CdGe2As2 (R-3m) / r²SCAN+rVV10 / net magnetic moment 0.00 μB/atom
triclinic BiAs2S4 (P1) / r²SCAN+rVV10 / net magnetic moment 0.00 μB/atom
rhombohedral Sr2Hf7O16 (strontium hafnium oxide) (R-3) / DFT-r2SCAN / net magnetic moment 0.00 μB/atom
orthorhombic Ca-Mg-Sn compound Ca3Mg4Sn4 (Immm) / r²SCAN+rVV10 / net magnetic moment 0.00 μB/atom